DFT results

We ran HISS on La5In3(101) (I4/mcm) (11.0 Å film) and found that its density of states within about 0.2 eV of the Fermi level is 0.765 states/eV per atom.
When MgPSe3 (R-3) is calculated with HSE06+D3 (remark: doubtful: differences from other cells or methods may come from unequal k-meshes, smearings or other settings), the hole mass (harmonic mean over directions) is 0.808 m_e.
When the neutral point defect P_Bi in Ga2PBi (I-42d) (32-atom cell) is calculated with r2SCAN meta-GGA, the mean outward shift of the defect site's first shell of neighbours is -0.233 Å and the largest shift of a host atom is 0.235 Å.
We ran rev-vdW-DF2 on WSnS3Se(110) (Imm2) (15.3 Å film) and found that its work function is 5.6 eV.
We ran DFT-LDA on the point defect Co_Ni in YNiSi (I41md) (1 in 10) (remark: doubtful: it includes the strain energy of another functional's geometry) and found that its substitution energy is 0.4 eV.
When the point defect Ti_Rh in L12 TaRh3 (1 in 24) is calculated with DFT (PBEsol), the density of states within about 0.4 eV of the Fermi level is 0.609 states/eV per atom.
When the point defect Bi_Hf (next to 6 Te) in Hf2ZrSeTe5 (P3m1) (1 in 8) is calculated with r²SCAN+D3(BJ), the substitution energy is 3.2 eV.
We ran r2SCAN meta-GGA on PdNiP (P4/nmm) and found that its density of states within about 0.2 eV of the Fermi level is 0.647 states/eV per atom.
When KInSbH(11-20) (R3m) (11.3 Å film) is calculated with HISS, the ionization energy is 4.4 eV.
We ran r2SCAN meta-GGA on Hf2N2Se(11-20) (P63/mmc) (7.2 Å film) and found that its electron affinity is 4.3 eV.
We ran BEEF-vdW on the neutral point defect Cu_Ge in CuGe (P63/mmc) (32-atom cell, Ge-rich) (remark: doubtful: it includes the strain energy of another functional's geometry) and found that its formation energy is 0.0 eV.
When In4Se3S2 (C2/m) is calculated with rMS-RPBEl, the density of states within about 0.4 eV of the Fermi level is 0.238 states/eV per atom.